Sc5Ag4Al [P4/mmm]
functional: r²SCAN
formation energy: -0.3 eV per atom

Bi3Sb2Te2 [C2/m, monoclinic]
functional: BEEF-vdW
formation energy: 0.0 eV per atom

Cu3In2Ag [Amm2]
functional: vdW-DF-C09
formation energy: 0.1 eV per atom

Ba2IrAu [R3m, rhombohedral]
functional: revTPSS
remark: doubtful: it includes the strain energy of another functional's geometry
formation energy: -0.2 eV per atom

Zn3STe2 [P3m1]
functional: MS1
remark: doubtful: it includes the strain energy of another functional's geometry
formation energy: -0.5 eV per atom

TiZrSnSe6 [P312]
functional: r2SCAN+rVV10
formation energy: -1.0 eV per atom

C24H15F6O8AsS8 [P-1, triclinic]
functional: SevenNet-l3i5+D3(BJ) (machine-learned potential)
formation energy: -0.5 eV per atom

ZnMn2SnO6 [R3, rhombohedral], ferromagnetic order
functional: GGA-PBEsol
formation energy: -1.6 eV per atom

Mg2PdAu3Zn10 [Cm, monoclinic]
functional: PET-OMat-S (machine-learned potential)
formation energy: -0.2 eV per atom

PtTeSe [P-3m1]
functional: rev-vdW-DF2
formation energy: -0.3 eV per atom

RhCo7 [Fm-3m, cubic]
functional: SOGGA
remark: doubtful: it includes the strain energy of another functional's geometry
formation energy: 0.1 eV per atom

TaCu5 [P4/mmm, tetragonal]
functional: MACE-MPA-0 (machine-learned potential)
formation energy: 0.1 eV per atom

BaAl2GeO6 [R-3, rhombohedral]
functional: r²SCAN
formation energy: -2.9 eV per atom

Zr2As2Te [Immm, orthorhombic]
functional: HSE06
remark: doubtful: it includes the strain energy of another functional's geometry
formation energy: -1.0 eV per atom

Zr2Ga3 [Cmcm, orthorhombic]
functional: vdW-DF3-opt1
remark: doubtful: it includes the strain energy of another functional's geometry
formation energy: -0.6 eV per atom

Ba2Mo2NO5 [P4/mmm, tetragonal]
functional: r²SCAN
formation energy: -2.4 eV per atom